Computed values

| compound | symmetry | case | functional | remark | result |
|---|---|---|---|---|---|
| tetragonal ordered Ta0.5Nb0.5Te4 | P422 | (100) facet, 6.6 Å film | PBE | - | mean nearest-neighbour (NN) spacing 2.892 Å; film thickness t from the outermost nuclear positions 4.346 Å; shortest nearest-neighbor distance 2.864 Å |
| SiO2 | - | (001) slab, about 9 Å thick, with Se for the outermost O | PBE | - | mean nearest-neighbour (NN) spacing 1.697 Å; vertical distance between the top and bottom atoms 9.932 Å; distance from a substituent to the closest unsubstituted atom of the slab 2.085 Å |
| orthorhombic MoNbSe4 | Pmmn | two-dimensional crystal, 1 layer | PBE+D3(BJ) | - | mean nearest-neighbour (NN) spacing 2.553 Å; vertical distance between the top and bottom atoms 3.387 Å; lattice constant a 3.365 Å; b-axis length 5.828 Å |
| CdTe | - | (110) facet, 11.6 Å film | PBEsol | - | mean nearest-neighbour (NN) spacing 2.767 Å; film thickness t from the outermost nuclear positions 9.576 Å; shortest nearest-neighbor distance 2.746 Å |
| rhombohedral BiSbSeTe2 | R3m | two-dimensional crystal, 1 layer | PBE+D3(BJ) | - | mean nearest-neighbour (NN) spacing 2.970 Å; vertical distance between the top and bottom atoms 7.358 Å; lattice constant a 4.213 Å |
| C40 NbSi2 | P6422 | (0001) facet, 8.8 Å film | r2SCAN | - | mean nearest-neighbour (NN) spacing 2.568 Å; film thickness t from the outermost nuclear positions 6.603 Å; shortest nearest-neighbor distance 2.546 Å |
| tetragonal RuSrBaO4 | I4mm | (100) facet, 5.8 Å film | PBEsol | - | mean nearest-neighbour (NN) spacing 2.166 Å; film thickness t from the outermost nuclear positions 4.235 Å; shortest nearest-neighbor distance 1.944 Å |
| HfTiSi4 | F222 | (110) surface, 6.3 Å film | PBEsol | - | mean nearest-neighbour (NN) spacing 2.486 Å; film thickness t from the outermost nuclear positions 5.615 Å; shortest nearest-neighbor distance 2.420 Å |
| CaF2 | Fm-3m | (111) surface, 15.6 Å film | PBEsol | - | mean nearest-neighbour (NN) spacing 2.343 Å; film thickness t from the outermost nuclear positions 14.12 Å; shortest nearest-neighbor distance 2.335 Å |
| monoclinic Bi2SbGaTe6 | Cm | two-dimensional crystal, 2 layers | rev-vdW-DF2 | - | mean nearest-neighbour (NN) spacing 2.945 Å; vertical distance between the top and bottom atoms 17.83 Å; average interlayer spacing 10.22 Å |
| rhombohedral Al4Ag | R-3m | (10-11) facet, 10.0 Å film | PBEsol | - | mean nearest-neighbour (NN) spacing 2.689 Å; film thickness t from the outermost nuclear positions 8.842 Å; shortest nearest-neighbor distance 2.659 Å |
| rhombohedral ordered ZnS0.2Se0.8 | R3m | (11-20) facet, 4.0 Å film | PBE | - | mean nearest-neighbour (NN) spacing 2.362 Å; film thickness t from the outermost nuclear positions 2.457 Å; shortest nearest-neighbor distance 2.268 Å |
| monoclinic ordered MoSe1.5Te0.5 | Cm | two-dimensional crystal, 2 layers | PBE+D3(BJ) | - | mean nearest-neighbour (NN) spacing 2.558 Å; vertical distance between the top and bottom atoms 10.09 Å; average interlayer spacing 6.532 Å |
| Al2PAs | R3m | (11-20) surface, 17.9 Å film | PBE | - | mean nearest-neighbour (NN) spacing 2.394 Å; film thickness t from the outermost nuclear positions 16.55 Å; shortest nearest-neighbor distance 2.331 Å |
| 2H-GaP | - | (11-20) facet, 11.6 Å film | PBE | - | mean nearest-neighbour (NN) spacing 2.354 Å; film thickness t from the outermost nuclear positions 10.05 Å; shortest nearest-neighbor distance 2.317 Å |
| trigonal Sn3CGe2 | P3m1 | (11-20) facet, 6.1 Å film | PBEsol | - | mean nearest-neighbour (NN) spacing 2.372 Å; film thickness t from the outermost nuclear positions 5.200 Å; shortest nearest-neighbor distance 1.457 Å |
| beta-SbO2 | C2/c | (001) facet, 9.1 Å film | PBEsol | - | mean nearest-neighbour (NN) spacing 1.973 Å; film thickness t from the outermost nuclear positions 8.647 Å; shortest nearest-neighbor distance 1.926 Å |
| PtCu2Al2 | C2/m | (001) surface, 13.4 Å film | PBE | - | mean nearest-neighbour (NN) spacing 2.511 Å; film thickness t from the outermost nuclear positions 11.82 Å; shortest nearest-neighbor distance 2.467 Å |
| YAuSn | P63mc | (10-10) surface, 16.3 Å film | PBE | - | mean nearest-neighbour (NN) spacing 2.877 Å; film thickness t from the outermost nuclear positions 15.27 Å; shortest nearest-neighbor distance 2.804 Å |
| C40 TaSi2 | - | (0001) facet, 4.4 Å film | PBE | - | mean nearest-neighbour (NN) spacing 2.574 Å; film thickness t from the outermost nuclear positions 2.404 Å; shortest nearest-neighbor distance 2.574 Å |
| L12 Ga3Lu | - | (111) facet, 4.9 Å film | PBE | - | mean nearest-neighbour (NN) spacing 2.723 Å; film thickness t from the outermost nuclear positions 2.625 Å; shortest nearest-neighbor distance 2.677 Å |
| tetragonal Ag2BaAs2 | I4/mmm | (100) facet, 6.7 Å film | PBEsol | - | mean nearest-neighbour (NN) spacing 2.731 Å; film thickness t from the outermost nuclear positions 4.873 Å; shortest nearest-neighbor distance 2.485 Å |
| α-Ta2C | P-3m1 | (10-10) facet, 13.5 Å film | PBE | - | mean nearest-neighbour (NN) spacing 2.168 Å; film thickness t from the outermost nuclear positions 12.17 Å; shortest nearest-neighbor distance 2.104 Å |
| ramsdellite MnO2 | - | (001) facet, 7.0 Å film | PBEsol | not the ground state | mean nearest-neighbour (NN) spacing 1.835 Å; film thickness t from the outermost nuclear positions 6.572 Å; shortest nearest-neighbor distance 1.767 Å |